{"compound": "Zn2SnO4", "space_group": "P4122, #91", "system": "beryllium incorporated on the zinc sublattice (Be_{Zn}), substitutional site 4a, coordination number 6 with O ligands, mean bond length at the site 2.13 Å", "method": "r²SCAN", "number of unpaired electrons (q = +1)": 1, "number of unpaired electrons (q = 0)": 0.0}
{"compound": "tetragonal BaTiO3", "space_group": "P4mm", "system": "interstitial Pd", "method": "r²SCAN", "remark": "the perfect host is probably unstable at 0 K; the spin is unsure; a lower state may be missing", "number of unpaired electrons (q = +4)": 2, "number of unpaired electrons (q = +3)": 1, "number of unpaired electrons (q = +2)": 0.0, "number of unpaired electrons (q = +1)": 1, "on-site magnetic moment of Pd in the +4 charge state, integrated over the PAW sphere [μB]": 0.38, "on-site magnetic moment of Pd in the +3 charge state, integrated over the PAW sphere [μB]": 0.28}
{"compound": "rhombohedral perovskite LaAlO3", "system": "ruthenium incorporated on the lanthanum sublattice (Ru_{La})", "method": "r²SCAN", "remark": "the spin is unsure", "number of unpaired electrons (q = +1)": 0.0, "number of unpaired electrons (q = 0)": 1, "number of unpaired electrons (q = -1)": 0.0, "number of unpaired electrons (q = -2)": 3, "number of unpaired electrons (q = -3)": 0.0, "on-site magnetic moment of Ru in the 0 charge state, integrated over the PAW sphere [μB]": 0.85}
{"compound": "ordered Ga0.25Al0.75P", "space_group": "P-43m, #215", "system": "chlorine incorporated on the phosphorus sublattice (Cl_{P}), ordered phase of the alloy", "method": "r²SCAN", "number of unpaired electrons (q = +2)": 0.0, "number of unpaired electrons (q = +1)": 1, "number of unpaired electrons (q = 0)": 0.0, "on-site magnetic moment of Cl in the +1 charge state, integrated over the PAW sphere [μB]": 0.01}
{"compound": "ordered Mg0.75Cd0.25Te", "space_group": "P-43m, #215", "system": "rhodium incorporated on the cadmium sublattice (Rh_{Cd}), ordered phase of the alloy", "method": "r2SCAN+rVV10", "remark": "the spin is unsure", "number of unpaired electrons (q = +2)": 1, "number of unpaired electrons (q = +1)": 2, "number of unpaired electrons (q = 0)": 3, "number of unpaired electrons (q = -1)": 2, "on-site magnetic moment of Rh in the +2 charge state, integrated over the PAW sphere [μB]": 0.48, "on-site magnetic moment of Rh in the +1 charge state, integrated over the PAW sphere [μB]": 1.14}
{"compound": "ordered Ga0.875Al0.125As", "space_group": "F-43m, #216", "system": "nickel incorporated on the aluminum sublattice (Ni_{Al}), ordered phase of the alloy", "method": "r²SCAN", "number of unpaired electrons (q = 0)": 3, "number of unpaired electrons (q = -1)": 2, "number of unpaired electrons (q = -2)": 1, "on-site magnetic moment of Ni in the 0 charge state, integrated over the PAW sphere [μB]": 1.25, "on-site magnetic moment of Ni in the -1 charge state, integrated over the PAW sphere [μB]": 1.11, "on-site magnetic moment of Ni in the -2 charge state, integrated over the PAW sphere [μB]": 0.71}
{"compound": "MgAl2O4 spinel", "system": "gold incorporated on the magnesium sublattice (Au_{Mg})", "method": "r²SCAN", "remark": "the spin is unsure", "number of unpaired electrons (q = +2)": 1, "number of unpaired electrons (q = 0)": 1, "number of unpaired electrons (q = -1)": 0.0, "on-site magnetic moment of Au in the +2 charge state, integrated over the PAW sphere [μB]": 0.26, "on-site magnetic moment of Au in the 0 charge state, integrated over the PAW sphere [μB]": 0.50}
{"compound": "ordered In0.25Al0.75As", "space_group": "P-43m, #215", "system": "rhodium incorporated on the indium sublattice (Rh_{In}), ordered phase of the alloy", "method": "r²SCAN", "remark": "the spin is unsure", "number of unpaired electrons (q = +2)": 0.0, "number of unpaired electrons (q = +1)": 1, "number of unpaired electrons (q = -1)": 3, "number of unpaired electrons (q = -2)": 2, "on-site magnetic moment of Rh in the +1 charge state, integrated over the PAW sphere [μB]": 0.43, "on-site magnetic moment of Rh in the -1 charge state, integrated over the PAW sphere [μB]": 1.48}
{"compound": "ordered Mg0.5Zn0.5Se", "space_group": "P-4m2, #115", "system": "interstitial nickel (Ni_{i}), ordered phase of the alloy", "method": "r2SCAN+rVV10", "remark": "a lower state may be missing", "number of unpaired electrons (q = +2)": 2, "number of unpaired electrons (q = +1)": 1, "number of unpaired electrons (q = 0)": 0.0, "on-site magnetic moment of Ni in the +2 charge state, integrated over the PAW sphere [μB]": 1.36, "on-site magnetic moment of Ni in the +1 charge state, integrated over the PAW sphere [μB]": 0.80}
{"compound": "ordered Ga0.75Al0.25P", "space_group": "P-43m, #215", "system": "cadmium incorporated on the aluminum sublattice (Cd_{Al}), ordered phase of the alloy", "method": "r²SCAN", "number of unpaired electrons (q = 0)": 1, "number of unpaired electrons (q = -1)": 0.0, "on-site magnetic moment of Cd in the 0 charge state, integrated over the PAW sphere [μB]": 0.04}
{"compound": "ordered Hf0.5Zr0.5O2", "space_group": "P-1, #2", "system": "tungsten incorporated on the hafnium sublattice (W_{Hf}), ordered phase of the alloy", "method": "r²SCAN", "remark": "the spin is unsure", "number of unpaired electrons (q = -4)": 0.0}
{"compound": "B4C", "space_group": "Cm", "system": "interstitial Pd", "method": "r²SCAN", "remark": "the spin is unsure; a lower state may be missing", "number of unpaired electrons (q = +2)": 0.0, "number of unpaired electrons (q = +1)": 1, "number of unpaired electrons (q = 0)": 0.0, "number of unpaired electrons (q = -2)": 0.0, "on-site magnetic moment of Pd in the +1 charge state, integrated over the PAW sphere [μB]": 0.29}
{"compound": "α-Ga2O3", "system": "interstitial gold (Au_{i})", "method": "r²SCAN", "remark": "the spin is unsure; a lower state may be missing", "number of unpaired electrons (q = +1)": 0.0, "number of unpaired electrons (q = -1)": 0.0}
{"compound": "ZnTe", "space_group": "F-43m, #216", "system": "bismuth incorporated on the zinc sublattice (Bi_{Zn})", "method": "r2SCAN+rVV10", "number of unpaired electrons (q = +1)": 0.0, "number of unpaired electrons (q = 0)": 1, "number of unpaired electrons (q = -1)": 0.0, "on-site magnetic moment of Bi in the 0 charge state, integrated over the PAW sphere [μB]": 0.45}
{"compound": "cubic La2O3", "space_group": "Ia-3", "system": "In on La's site, on the 8a site with 6 O neighbours at a mean 2.45 Å", "method": "r²SCAN", "number of unpaired electrons (q = +2)": 0.0, "number of unpaired electrons (q = +1)": 1, "number of unpaired electrons (q = 0)": 0.0, "number of unpaired electrons (q = -2)": 0.0}
{"compound": "Al4Sb3As", "space_group": "P-43m", "system": "Ag on Al's site, an ordered alloy", "method": "r2SCAN+rVV10", "remark": "the spin is unsure", "number of unpaired electrons (q = -1)": 1, "number of unpaired electrons (q = -2)": 0.0}